{"compound": "PbFCl-type zirconium oxide sulfide", "system": "neutral missing oxygen atom, 24-atom cell, chemical potentials of the pure elements", "method": "MACE-MPA-0+D3(BJ) (machine-learned potential)", "E_f [eV]": 5.21}
{"compound": "ScAl2N3", "space_group": "Immm", "system": "neutral hydrogen in an interstitial position, 30-atom cell, chemical potentials of the pure elements", "method": "MACE-MPA-0 (machine-learned potential)", "E_f [eV]": 1.21}
{"compound": "KBiS2", "space_group": "R-3m", "system": "neutral Bi-on-K antisite, 28-atom cell, from the pure elements", "method": "PBE+D3", "remark": "doubtful: it includes the strain energy of another functional's geometry", "E_f [eV]": 3.17}
{"compound": "InGa4AlSb6", "space_group": "R3", "system": "neutral Cu interstitial, 24-atom cell, from the pure elements", "method": "SevenNet-l3i5 (machine-learned potential)", "E_f [eV]": 0.64}
{"compound": "CdZn5O6", "space_group": "P3m1", "system": "neutral lithium in an interstitial position, 36-atom cell, chemical potentials of the pure elements", "method": "r2SCAN meta-GGA", "E_f [eV]": -0.29}
{"compound": "NbW3S7Se", "space_group": "P3m1", "system": "neutral S-on-W antisite (site 3 of 3), 36-atom cell, from the pure elements", "method": "optB88-vdW", "remark": "doubtful: it includes the strain energy of another functional's geometry", "E_f [eV]": 5.25}
{"compound": "ordered GaP0.25As0.75", "space_group": "Amm2", "system": "neutral missing gallium atom (next to 4 As), 32-atom cell, chemical potentials of the pure elements", "method": "DFT (PBE)", "remark": "doubtful: it includes the strain energy of another functional's geometry", "E_f [eV]": 2.55}
{"compound": "LiPdO6Cl", "space_group": "P312", "system": "neutral hydrogen in an interstitial position, 27-atom cell, chemical potentials of the pure elements", "method": "PET-OMat-S+D3(BJ) (machine-learned potential)", "E_f [eV]": -1.53}
{"compound": "ordered WSe1.75Te0.25", "space_group": "P3m1", "system": "neutral selenium self-interstitial, 36-atom cell, chemical potentials of the pure elements", "method": "DFT (PBE)", "remark": "doubtful: it includes the strain energy of another functional's geometry", "E_f [eV]": 3.20}
{"compound": "Hf3S4Se2", "system": "neutral Se-on-S antisite (site 2 of 4) in a sheet, 27-atom cell, from the pure elements", "method": "MS2", "remark": "doubtful: it includes the strain energy of another functional's geometry", "E_f [eV]": 0.45}
{"compound": "SnGeSiN4", "space_group": "Pm", "system": "neutral tin-on-germanium antisite defect (site 1 of 2), 28-atom cell, chemical potentials of the pure elements", "method": "LAK", "remark": "doubtful: it includes the strain energy of another functional's geometry", "E_f [eV]": 1.13}
{"compound": "ordered Ge0.875Si0.125", "space_group": "Pmm2", "system": "neutral missing germanium atom (site 4 of 5), biaxially strained by +3% in the (100) plane ({110} in cubic notation), cell of 32 atoms, silicon-rich conditions", "method": "PBE+rVV10L", "E_f [eV]": 3.13}
{"compound": "TiTaNbC3", "space_group": "P3m1", "system": "neutral Ti-on-Nb antisite, 24-atom cell, from the pure elements", "method": "revPBE", "remark": "doubtful: it includes the strain energy of another functional's geometry", "E_f [eV]": -0.77}
{"compound": "FePtNi6", "space_group": "P4/mmm", "system": "neutral missing nickel atom (next to 8 Ni and 4 Pt), 32-atom cell, chemical potentials of the pure elements", "method": "DFT (PBEsol)", "E_f [eV]": 1.45}
{"compound": "Hf4Ni4PbSi3", "space_group": "P-43m", "system": "neutral missing hafnium atom (site 1 of 2), 24-atom cell, chemical potentials of the pure elements", "method": "DFT (PBEsol)", "E_f [eV]": 5.18}
{"compound": "SnSc2Te4", "space_group": "R-3m", "system": "neutral Sn vacancy, 28-atom cell, from the pure elements", "method": "DFT-LDA", "remark": "doubtful: it includes the strain energy of another functional's geometry", "E_f [eV]": 0.65}
{"compound": "LiAu2", "space_group": "P-3m1", "system": "neutral missing lithium atom, biaxially strained by +1.2% in the (0001) plane ({111} in cubic notation), cell of 27 atoms, lithium-rich conditions", "method": "PET-OMAD-S (machine-learned potential)", "E_f [eV]": 1.21}
{"compound": "AlF3", "space_group": "Pm-3m", "system": "neutral F vacancy, 32-atom cell, Al-rich", "method": "MACE-MPA-0 (machine-learned potential)", "E_f [eV]": 1.79}
{"compound": "BiScAl2O6", "space_group": "R3", "system": "neutral lithium in an interstitial position, 40-atom cell, chemical potentials of the pure elements", "method": "PBE+rVV10L", "remark": "doubtful: it includes the strain energy of another functional's geometry", "E_f [eV]": 1.89}
{"compound": "NbSnS2Se2", "space_group": "P3m1", "system": "neutral S interstitial, 24-atom cell, from the pure elements", "method": "MACE-MPA-0 (machine-learned potential)", "remark": "doubtful: it includes the strain energy of another functional's geometry", "E_f [eV]": 1.40}
{"compound": "Pt", "space_group": "R-3m", "system": "neutral Pt vacancy, under +2.4% of biaxial strain in the (111) plane, 27-atom cell, from the pure elements", "experimental value": "Pt (Fm-3m): vacancy formation energy 1.51 eV (monovacancy formation enthalpy)", "method": "MEAM (force field)", "E_f [eV]": 1.68}
{"compound": "Si7C", "space_group": "P-4m2", "system": "neutral missing silicon atom (site 3 of 4), 32-atom supercell, C-rich conditions", "method": "DFT (PBE)", "remark": "doubtful: it includes the strain energy of another functional's geometry", "E_f [eV]": 2.57}
{"compound": "Rh3IrO8", "space_group": "C2/m", "system": "neutral O vacancy (site 3 of 3), 24-atom cell, from the pure elements", "method": "SCAN", "remark": "doubtful: it includes the strain energy of another functional's geometry", "E_f [eV]": 3.32}
{"compound": "Hf3ZnN", "space_group": "Cmcm", "system": "neutral missing hafnium atom (14-fold site), 30-atom cell, chemical potentials of the pure elements", "method": "DFT (PBE)", "E_f [eV]": 3.25}